[HSE06] K₂MnGeF₆ (R3̄), silver-for-germanium substitution, 1 in 4: net magnetic moment of the simulation cell (spin only) = 19 μB, maximum local spin moment = 4.355 μB
[PBEsol] KAuCl2 (C2/m), (100) surface, 4.1 Å film: ionization potential (IP) = 6.1 eV
[WC] VNi (P4/mmm), (1 1 0)-oriented surface, 10.6 Å film: theoretical band gap Eg = 0.0 eV
[PBEsol] Ti₃Mn₅ (Im3̄m): average volume per atom = 12 Å3/atom
[HSE06] LiCeSn₂ (Cmcm): theoretical band gap Eg = 0.0 eV
[rVV10] Ta₂MoS₅Se (Cm), isolated sheet, 2 layers: density of states within about 0.2 eV of the Fermi energy = 0.659 states/eV per atom
[PBEsol] Hf₄NbCN₄ (R3m), neutral nitrogen vacancy (site 2 of 4), 30-atom cell, from the pure elements (remark: doubtful: it relaxed to a cell whose proportions differ from the given one's by over 8%): energy of formation = 2.4 eV
[r²SCAN+rVV10] VPd₁₄Ga (P4/mmm), neutral gallium antisite on the palladium site (site 5 of 5), 32-atom cell, from the pure elements (remark: doubtful: it includes the strain energy of another functional's geometry): energy of formation = -1.7 eV
[r2SCAN] In2Ga3BAs6 (Pm): formation energy per atom = -0.2 eV/atom
[PBEsol] YCuSe₂ (P2₁/c), strontium-for-yttrium substitution, 1 in 8: energy of substitution = 1.1 eV
[PBEsol] TiPd₂Sn, film with its surfaces parallel to the (100) planes, about 8 Å thick ({110} on the underlying tetragonal axes), with Pt for the outermost Pd: vacuum work function = 4.5 eV
[PBEsol] LaCoPdSb₂ (Cmme), manganese-for-cobalt substitution, 1 in 6: energy of substitution = 1.0 eV